When S at the P position (SP) (site 1 of 4) in Al5P4As [R3m] (substituted fraction x = 1/12) is calculated with DFT-PBE (remark: doubtful), the net μ_spin per cell is 0.103 μ_B and the highest spin magnetic moment among all atomic sites is 0.009 μ_B.
We ran PBE+D3(BJ) on Sn substituting for As in K2AgAs [Cmcm] (12.5% Sn) and found that its net μ_spin per cell is 1 μ_B and its highest spin magnetic moment among all atomic sites is 0.474 μ_B.
We ran DFT-PBE on a neutral Bi-on-Te antisite defect (BiTe) (next to 4 Bi and 2 Sb) in a sheet of BiSbSe2Te (20 atoms/cell) and found that its net μ_spin per cell is 0.993 μ_B and its highest spin magnetic moment among all atomic sites is 0.149 μ_B.
When a neutral As vacancy (VAs) (site 1 of 2) in Al4PAs2Sb [P3m1] (32 atoms/cell) is calculated with DFT (LDA) (remark: doubtful), the net μ_spin per cell is 0.293 μ_B and the highest spin magnetic moment among all atomic sites is 0.050 μ_B.
We ran DFT (LDA) on As at the Se position (AsSe) (10-fold site) in Y2Se2HI [Pmm2] (substituted fraction x = 1/8) (remark: doubtful) and found that its net μ_spin per cell is 0.000 μ_B and its highest spin magnetic moment among all atomic sites is 0.000 μ_B.
We ran LAK on P at the Se position (PSe) (site 2 of 3) in SnSSe [P3m1] (substituted fraction x = 1/12) (remark: doubtful: the moment doesn't fit the electron count, so bands are partly filled on this k-mesh) and found that its net μ_spin per cell is 0.778 μ_B and its highest spin magnetic moment among all atomic sites is 0.147 μ_B.
We ran DFT-PBEsol on N at the O position (NO) (4-fold site) in SnSiO4 [Cmmm] (doped with 6.25% nitrogen) and found that its net μ_spin per cell is 1 μ_B and its highest spin magnetic moment among all atomic sites is 0.608 μ_B.
When a neutral In vacancy (next to 4 Sb) in In3Al3P2Sb4 [P3m1] (36-atom cell) is calculated with DFT-PBE (remark: doubtful: the moment doesn't fit the electron count, so bands are partly filled on this k-mesh), the net μ_spin per cell is 0.728 μ_B and the highest spin magnetic moment among all atomic sites is 0.045 μ_B.
When Sb at the Se position (SbSe) in MnSe2O6 [P21/c] (doped with 25% antimony) is calculated with LAK, the net μ_spin per cell is 5 μ_B and the highest spin magnetic moment among all atomic sites is 2.865 μ_B.
We ran DFT-PBE on a neutral O vacancy (VO) (site 1 of 2) in Cu4O3 [I41/amd] (28 atoms/cell) (remark: doubtful) and found that its net μ_spin per cell is 2.839 μ_B.
We ran rev-vdW-DF2 on a neutral vanadium vacancy (Vac(V)) in NbVO5 [Cc] (28 atoms/cell) and found that its net μ_spin per cell is 4.999 μ_B and its highest spin magnetic moment among all atomic sites is 1.172 μ_B.
When a neutral Mn vacancy (VMn) in NaMnO2 [P-1] (32 atoms/cell) is calculated with DFT-r2SCAN, the net μ_spin per cell is 5 μ_B and the highest spin magnetic moment among all atomic sites is 3.629 μ_B.
We ran LDA+U on Mn substituting for Li (site 1 of 2) in beta-Li3PO4 [Pmn21] (16.7% Mn) and found that its net μ_spin per cell is 4 μ_B.
We ran DFT-PBE on a neutral H interstitial in LiF [I4/mmm] (under +0.5% of biaxial strain in the (001) plane, 32-atom cell) and found that its net μ_spin per cell is 1 μ_B and its highest spin magnetic moment among all atomic sites is 0.542 μ_B.
We ran DFT-r2SCAN on Sb at the Ge position (SbGe) in scheelite HfGeO4 (substituted fraction x = 1/4) and found that its net μ_spin per cell is 1 μ_B and its highest spin magnetic moment among all atomic sites is 0.262 μ_B.
When Al at the Ge position (AlGe) (site 2 of 3) in SnGe3Si2N8 [Pm] (substituted fraction x = 1/6) is calculated with mBJ, the net μ_spin per cell is 1 μ_B and the highest spin magnetic moment among all atomic sites is 0.226 μ_B.
We ran DFT (LDA) on B at the Si position (BSi) (site 2 of 2) in Ge3Si3N8 [C2] (substituted fraction x = 1/6) (remark: doubtful: the moment doesn't fit the electron count, so bands are partly filled on this k-mesh) and found that its net μ_spin per cell is 0.850 μ_B and its highest spin magnetic moment among all atomic sites is 0.092 μ_B.
When a neutral Al vacancy (VAl) (next to 3 As and 1 P) in Al2AsP [P3m1] (36 atoms/cell) is calculated with DFT-PBEsol (remark: doubtful), the net μ_spin per cell is 0.248 μ_B and the highest spin magnetic moment among all atomic sites is 0.059 μ_B.
When Cl at the Se position (ClSe) (next to 3 Cd and 1 Mn) in CdMnSe2 [Cm] (substituted fraction x = 1/16) is calculated with DFT-PBEsol (remark: doubtful), the net μ_spin per cell is 0.040 μ_B and the highest spin magnetic moment among all atomic sites is 3.989 μ_B.
When the neutral S self-interstitial (S(i)) in CuCrS2 [R3m] (28 atoms/cell) is calculated with r2SCAN+rVV10, the net μ_spin per cell is 21 μ_B and the highest spin magnetic moment among all atomic sites is 2.739 μ_B.
When Fe at the Zn position (FeZn) (site 2 of 3) in CdZnO2 [P3m1] (substituted fraction x = 1/9) is calculated with LDA+U (remark: doubtful: the moment doesn't fit the electron count, so bands are partly filled on this k-mesh), the net μ_spin per cell is 5 μ_B and the highest spin magnetic moment among all atomic sites is 4.222 μ_B.
When P substituting for O (3-fold site) in SrAg4PbO4 [C2] (1 in 12) is calculated with r2SCAN+rVV10, the net μ_spin per cell is 1 μ_B and the highest spin magnetic moment among all atomic sites is 0.237 μ_B.
We ran DFT-PBEsol on P substituting for O (site 2 of 4) in Lu2TaNbO8 [P2] (1 in 16) and found that its net μ_spin per cell is 1 μ_B and its highest spin magnetic moment among all atomic sites is 0.709 μ_B.
When In at the Zn position (InZn) (site 4 of 5) in Zn5S4Se [R3m] (substituted fraction x = 1/20) is calculated with revTPSS (remark: doubtful: the moment doesn't fit the electron count, so bands are partly filled on this k-mesh), the net μ_spin per cell is 0.712 μ_B and the highest spin magnetic moment among all atomic sites is 0.155 μ_B.
We ran PBE+U on Zn substituting for Al in YAlO3 [R32] (1 in 8) and found that its net μ_spin per cell is 0.998 μ_B and its highest spin magnetic moment among all atomic sites is 0.091 μ_B.
When Cd at the Al position (CdAl) in InGaAl2O6 [P-3m1] (substituted fraction x = 1/8) is calculated with DFT-PBEsol, the net μ_spin per cell is 0.999 μ_B and the highest spin magnetic moment among all atomic sites is 0.216 μ_B.
We ran DFT (LDA) on Ti substituting for Zr in ZrBr3 [P63/mcm] (25% Ti) (remark: doubtful) and found that its net μ_spin per cell is 0.696 μ_B and its highest spin magnetic moment among all atomic sites is 0.590 μ_B.
We ran DFT-PBE on Sr at the Cs position (SrCs) in CsMnI3 [P63/mmc] (substituted fraction x = 1/6) (remark: doubtful) and found that its net μ_spin per cell is 0.135 μ_B and its highest spin magnetic moment among all atomic sites is 4.241 μ_B.
When Bi at the S position (BiS) (site 1 of 5) in Cd3Hg2S5 [R3m] (doped with 5% bismuth) is calculated with DFT-r2SCAN (remark: doubtful: the moment doesn't fit the electron count, so bands are partly filled on this k-mesh), the net μ_spin per cell is 0.778 μ_B and the highest spin magnetic moment among all atomic sites is 0.165 μ_B.
We ran DFT-PBEsol on a neutral Na vacancy (VNa) in NaAlI4 [Pnma] (24 atoms/cell) (remark: doubtful: the moment doesn't fit the electron count, so bands are partly filled on this k-mesh) and found that its net μ_spin per cell is 0.732 μ_B and its highest spin magnetic moment among all atomic sites is 0.087 μ_B.
We ran DFT-PBEsol on a neutral As-on-Tl antisite in Sr2TlAsI2 [P-6m2] (under +0.75% of biaxial strain in the (0001) plane (on the ordered crystal's own axes), 24-atom cell) (remark: doubtful: the moment doesn't fit the electron count, so bands are partly filled on this k-mesh) and found that its net μ_spin per cell is 2.221 μ_B and its highest spin magnetic moment among all atomic sites is 1.112 μ_B.
We ran r2SCAN+rVV10 on a neutral Ba vacancy (VBa) in BaLi2GeS4 [I-42m] (32 atoms/cell) and found that its net μ_spin per cell is 1.926 μ_B and its highest spin magnetic moment among all atomic sites is 0.122 μ_B.